Computed values

According to MACE-MPA-0 (machine-learned potential), Ag4SiCO6 (Pm, #6) has a formation enthalpy of -1.16 eV per atom.

At the r2SCAN level, Ga2AlAs2P (P3m1) shows a formation enthalpy of -0.52 eV per atom.

At the PBEsol level, barium scandium hafnium oxide (BaSc2HfO6) (P4/mmm, #123) shows a formation enthalpy of -2.98 eV per atom.

At the PBEsol level, rock-salt mercuric oxide (Fm-3m, #225) (initial symmetry I4/mmm) shows a formation enthalpy of -0.27 eV per atom. Measurements on HgO (Pnma) find a formation enthalpy of -90.8 kJ/mol (298 K).

According to LDA, TiNiGeSi (Pmn21, #31) (remark: doubtful: it includes the strain energy of another functional's geometry) has a formation enthalpy of -0.48 eV per atom.

At the LDA level, Cd4HgSTe4 (R3m) shows a formation enthalpy of -0.35 eV per atom.

According to PBEsol, ScCu4P2 (P42/mnm) has a formation enthalpy of -0.54 eV per atom.

According to optB88-vdW, tantalum molybdenum carbide (TaMo2C2) (R-3m, #166) (remark: doubtful: it includes the strain energy of another functional's geometry) has a formation enthalpy of -0.35 eV per atom.

At the SCAN level, Zr2WAu intermetallic (P4/mmm, #123) (remark: doubtful: it includes the strain energy of another functional's geometry) shows a formation enthalpy of -0.39 eV per atom.

According to TPSS, Hf4InC3 (P63/mmc) has a formation enthalpy of -0.99 eV per atom.

At the vdW-DF level, CaBiAsO6 (P312, #149) (remark: doubtful: it includes the strain energy of another functional's geometry) shows a formation enthalpy of -1.49 eV per atom.

According to PBEsol, magnesium cadmium telluride (MgCd2Te3) (Cc, #9) has a formation enthalpy of -0.52 eV per atom.

According to r²SCAN+rVV10, hafnium boride (Hf2B3) (Cmcm, #63) has a formation enthalpy of -0.99 eV per atom.

According to optB88-vdW, TaVSSe3 (P3m1, #156) (remark: doubtful: it includes the strain energy of another functional's geometry) has a formation enthalpy of -0.92 eV per atom.

At the PBEsol level, Ti4CN (I-4m2, #119) shows a formation enthalpy of -1.07 eV per atom.

According to PET-OMAD-S (machine-learned potential), rubidium indium bismuth hydride (RbInBiH) (R3m, #160) has a formation enthalpy of -0.23 eV per atom.

At the vdW-DF-cx level, strontium nickel ruthenium germanide (SrNiRuGe2) (I-4m2, #119) (remark: doubtful: it includes the strain energy of another functional's geometry) shows a formation enthalpy of -0.52 eV per atom.

According to r2SCAN, Au8AgSn2 intermetallic (C2/m, #12) (remark: doubtful: it includes the strain energy of another functional's geometry) has a formation enthalpy of 0.00 eV per atom.

At the r2SCAN level, RuAg7 intermetallic (I4/mmm, #139) shows a formation enthalpy of 0.25 eV per atom.

According to r2SCAN, GeSi4C5 (Cm, #8) has a formation enthalpy of -0.22 eV per atom.

At the r2SCAN level, magnesium mercury selenide (MgHg3Se4) (R3m, #160) shows a formation enthalpy of -0.54 eV per atom.

At the PBEsol level, nickel silver tin antimonide (Ni4AgSn2Sb) (I4/mmm, #139) shows a formation enthalpy of 0.18 eV per atom.

At the PBEsol level, Li8Hg intermetallic (I4/mmm, #139) shows a formation enthalpy of -0.14 eV per atom.

According to PBEsol, CsRb3Pt2Sb4 (Amm2) has a formation enthalpy of -0.45 eV per atom.